First-principles data

scission of surface-bound Mo(CO)6 into surface-bound Mo(CO)5 and CO on Mo(321) predosed with O to 10.8 atoms/nm², supercell area of 1.67 nm² / harmonic transition-state theory on rev-vdW-DF2 (remark: this method missed its lab check on clean surfaces' barriers; an adsorbed state may be short-lived; the layer rearranges into a higher form than its reference, and a lower one may exist; may be too fast, as any rise to the separated fragments isn't counted) / log10(kf/s⁻¹) at 200 °C 8.2 / log10(kf/s⁻¹) at 300 °C 8.2 / log10(kf/s⁻¹) at 400 °C 8.3
C (Fd-3m, #227), Be_C-B_C pair, charge 0, spin 1/2, about Cs symmetry, nucleus: C with 3 C at 1.49 to 1.54 Å and 1 Be at 1.60 Å, 2.76 Å from the atom with the most spin, mean of 2 alike / hybrid DFT (HSE06) (remark: probably depends on the cell's size) / smallest-magnitude principal component of the carbon-13 HFC tensor 1.43 MHz / middle principal component of the carbon-13 HFC tensor (ordered by magnitude) 2.12 MHz / principal ¹³C hyperfine coupling constant of largest magnitude 24.6 MHz / core-polarization contribution to the ¹³C isotropic hyperfine coupling constant -8.22 MHz
rock-salt TiC (Fm-3m), Li on Ti's site / RPBE (remark: not checked against measurements) / relaxation volume 1.0 Å3 / formation energy sensitivity to equibiaxial tensile strain in the (001) plane, ∂E_form/∂ε -21 meV/% / formation energy change per unit tensile strain under [100] uniaxial stress -9 meV/%
W(s) formation from WF6(g) and 3 CH3CH2OH(g) with 3 CH3CHO(g) and 6 HF(g) as by-products / rev-vdW-DF2 (remark: this method missed its lab check, putting depositions too far uphill) / E_elec(products) − E_elec(reactants) 5.40 eV / free energy of reaction, ΔGr, at 200 °C and a partial pressure of 1 bar for each gas 1.47 eV / free energy of reaction, ΔGr, at 300 °C and a partial pressure of 1 bar for each gas 0.74 eV / free energy of reaction, ΔGr, at 400 °C and a partial pressure of 1 bar for each gas 0.01 eV
amorphous oxide of In and Zn in the atomic ratio 2:1, Zn atom (bonded to 4 O; to 5 O without the defect; 3.14 Å from the defect) at an O vacancy holding two H (charge 0; as two H on metals; the missing O was bonded to 2 In and 2 Zn; nearest metals Zn at 2.1 Å, In at 2.3 Å, In at 2.5 Å, In at 3.0 Å and Zn at 3.3 Å) / DFT (r2SCAN) (remark: not checked against measurements; a learned potential made the glass; includes a lasting rearrangement of the glass; with the core hole its sign may differ) / Zn 1s binding energy shift without final-state effects, relative to the Zn average in the defect-free film -0.04 eV / initial-state Zn 1s core-level binding energy shift relative to the same atom in the defect-free structure 0.15 eV
polar orthorhombic (Pca21) Hf0.5Zr0.5O2 with Ba on 3.12% of the cation sites and compensating vacancies on 1.56% of the O sites, (111) film at -3% biaxial strain, one quasi-random Zr16Hf15BaO63 cell, uniform polarization reversal with oxygen crossing the cation planes, through Pbcm / HSE06 on r²SCAN+rVV10 geometries / computed bandgap (at the transition state) 5.18 eV
wurtzite AlN, Ti_Al-Li_Al pair, charge -2, spin 1/2, about Cs symmetry, nucleus: Al with 4 N at 1.86 to 1.92 Å, 3.26 Å from the atom with the most spin, mean of 2 alike / hybrid DFT (HSE06) / quadrupole coupling constant CQ(²⁷Al) -3.87 MHz / asymmetry parameter of the electric-field-gradient (EFG) tensor 0.73 / spin density integrated over the atom's Voronoi cell 0.005 electrons / spin-up minus spin-down s occupation in the atom's PAW sphere 0.001 electrons / local p-channel spin population (PAW-sphere projection) 0.002 electrons / d contribution to the site's PAW-sphere spin magnetisation 0.001 electrons
ZrHfO4 (Pc, #7), C_O-C_O pair, polar orthorhombic phase, Hf and Zr in alternate (001) planes, charge +4, at a 4-fold site of O, C1 symmetry, local vibrational mode: the 2nd highest of 4 / DFT (r2SCAN) (remark: the structure may be metastable in r2SCAN) / mode kinetic energy fraction on the second of the defect's two C atoms 0.72 / modal KE fraction (O neighbour, 1.36 Å from defect C) 0.12 / modal KE fraction (O neighbour, 1.37 Å from defect C) 0.10 / fraction of the mode's kinetic energy on one of the two C atoms of the defect 0.03